DFT results

crystal & space group & method & computed least direct gap [eV] \\
\hline
Rb$_{2}$K$_{2}$OF$_{2}$ & Cmmm & hybrid DFT (HSE06) & 2.32 \\
monoclinic InTaO$_{4}$ & - & DFT (r2SCAN) & 4.45 \\
LuAcS$_{3}$ & Pnma & hybrid DFT (HSE06) & 1.51 \\
InBF$_{4}$ & F$\bar{4}$3m & hybrid DFT (HSE06) & 5.62 \\
K$_{5}$CuO$_{2}$Te & P4/mmm & hybrid DFT (HSE06) & 2.62 \\
Cs$_{3}$LaF$_{6}$ & C2/m & hybrid DFT (HSE06) & 7.70 \\
CuNbS$_{3}$ & P2$_{1}$/m & r2SCAN+rVV10 & 0.30 \\
K$_{2}$CuF$_{4}$ & Cmce & DFT (r2SCAN) & 1.43 \\